Simulation summary

compound, system, method, Bader charge of C (ground state) [e], "Bader charge of C (with the core hole, counting its charge) [e]", adsorbate's gain of Bader electrons with the core hole (which overstates the charge transfer)
α-cristobalite SiO2(101) with 4.9 single silanols per nm², "C atom (bonded to 3 H and Al; C-Al 1.94 Å) of intact adsorbed AlMe2Cl, coverage 0.61 per nm²", r2SCAN on r2SCAN+rVV10 geometries, -0.76, -1.38, 0.06